DFT results

* manganese iron cobalt germanide (Mn4FeCoGe2) (P-4m2), 1/1 SL: PBEsol (remark: doubtful: the average over energy may be far from the value at the Fermi level itself, and can even change the other way) spin polarisation near the Fermi level 58.63 %
* Sc6Ru4FeCo (P4/mmm), 1 + 1 superlattice: r2SCAN spin polarisation near the Fermi level -31.41 %, largest spin moment on one atom 2.460 μB
* intermetallic TiFe2Ga (P4/mmm): r2SCAN-L (remark: doubtful) spin polarisation near the Fermi level -37.76 %
* intermetallic Rh3Co (Pm-3m): PBEsol spin polarisation near the Fermi level -0.04 %, largest spin moment on one atom 1.779 μB
* Mn2FeGe (F-43m): PBEsol (remark: doubtful: the average over energy may be far from the value at the Fermi level itself, and can even change the other way) spin polarisation near the Fermi level 61.77 %
* NaLiTiCrSe4 (P2), 2 + 2 superlattice: LDA spin polarisation near the Fermi level 43.62 %, largest spin moment on one atom 3.094 μB